{"compound": "Si(100)-(2×1), with one H on each dimer atom, after replacing 1.7 H per nm² by I", "system": "removal of one surface atom as SiI2(g), 1.18 nm² cell", "method": "HSE06//r²SCAN+rVV10", "remark": "not checked against measurements; an upper bound", "lowest-energy removal cost among the sites examined, any ligands taken off the surface [eV]": 5.90}
{"compound": "dissociation step *CCHC(C)CH(C)O → *CCHC(C)CHO + *C on the (10-11) facet of Ru", "method": "harmonic transition-state theory on r²SCAN+rVV10//rev-vdW-DF2", "remark": "the same calculation in rev-vdW-DF2 missed its lab check on barriers", "log10 of the rate constant of the forward reaction in s⁻¹ at 200 °C": 8.4, "log10 of the rate constant of the forward reaction in s⁻¹ at 300 °C": 9.3, "log10 of the rate constant of the forward reaction in s⁻¹ at 400 °C": 9.9, "log10 of the reverse rate constant in s⁻¹ at 300 °C, per site at unit coverages": -2.1}
{"compound": "InGaZnO₄ in the amorphous state", "system": "In atom (neighbours O at 2.08, 2.11, 2.12, 2.19 and 2.27 Å; nearest metal Ga at 2.93 Å; 5.14 Å from the defect) at an O vacancy (charge +1; the missing O was bonded to 1 In, 2 Ga and 1 Zn; nearest metals Ga at 2.0 Å, In at 2.4 Å, Ga at 2.5 Å, Ga at 2.8 Å and Zn at 2.9 Å)", "method": "LAK on r²SCAN geometries", "remark": "not checked against measurements; a learned potential made the glass; it may ionize in a larger cell; the isotropic part lacks core polarization; this form is never the stable one in HSE06", "¹¹⁵In isotropic hyperfine coupling constant [MHz]": 114, "smallest-magnitude principal value of the ¹¹⁵In hyperfine tensor [MHz]": 110, "second-strongest principal hyperfine coupling to the indium-115 nucleus [MHz]": 110, "¹¹⁵In hyperfine coupling tensor principal component (largest in magnitude) [MHz]": 123}
{"compound": "CNH* → CN* + H* on the Mo/N-terminated β-Mo₂N(001) surface", "method": "harmonic transition-state theory on r²SCAN+rVV10//rev-vdW-DF2", "remark": "the same calculation in rev-vdW-DF2 missed its lab check on barriers", "log10 of the reverse rate constant in s⁻¹ at 300 °C, per site at unit coverages": 2.8}
{"compound": "a-GaZnO (Ga:Zn = 1:2)", "system": "O atom (bonded to 1 Ga and 2 Zn; 3.46 Å from the defect) at interstitial H (charge +1; as a hydroxyl; nearest metals Zn at 2.5 Å, Zn at 2.7 Å, Zn at 2.8 Å, Ga at 2.8 Å and Ga at 3.1 Å)", "method": "r2SCAN", "remark": "such values missed their lab check; a learned potential made the glass; includes a lasting rearrangement of the glass", "¹⁷O quadrupole coupling C_Q (eQV_zz/h) [MHz]": 3.08, "asymmetry parameter η of the electric field gradient tensor": 0.76}
{"compound": "In4AsP3", "space_group": "P-43m", "system": "interstitial Mo, an ordered alloy, in the growth that favours it most, with chemical potentials relative to the elements of -0.74 eV for Mo", "method": "r²SCAN+rVV10 with HSE06 band edges", "remark": "a lower state may be missing; not checked against measurements", "defect formation energy of the +2 charge state for E_F at the valence band edge [eV]": 3.12, "defect formation energy of the +1 charge state for E_F at the valence band edge [eV]": 3.87, "defect formation energy of the 0 charge state for E_F at the valence band edge [eV]": 4.84, "defect formation energy of the -1 charge state for E_F at the valence band edge [eV]": 6.71, "midgap formation energy [eV]": 4.26}
{"compound": "platinum silicide (PtSi)", "space_group": "Pnma", "system": "free-standing (100) nanofilm (thickness 1.12 nm), 16 atomic planes, Si termination top and bottom, bulk-truncated d_12(Si–Pt) = 0.96 Å, 300 K, I ∥ [001]", "method": "PBEsol + non-self-consistent spin-orbit coupling on rescaled r²SCAN geometries", "remark": "not checked against measurements", "ballistic Landauer conductance per width [G₀/nm]": 3.21, "specific ballistic conductance G_b/A [×10¹⁵ S/m²]": 0.222, "conductance per unit cross section relative to bulk in the ballistic limit": 0.571, "conductivity relative to bulk at the same constant relaxation time": 0.336}
{"compound": "TiH(NH₂)F on N/Ti-terminated TiN(100)", "method": "rev-vdW-DF2", "shortest adsorbate-to-substrate Ti–N bond distance [Å]": 1.90, "shortest Ti(adsorbate)–Ti(surface) bond length [Å]": 2.91, "shortest adsorbate-to-substrate F–Ti bond distance [Å]": 2.29, "shortest adsorbate-to-substrate H–Ti bond distance [Å]": 1.92, "shortest adsorbate-to-substrate N–Ti bond distance [Å]": 2.27, "intramolecular Ti–F bond length of the adsorbed species [Å]": 1.90}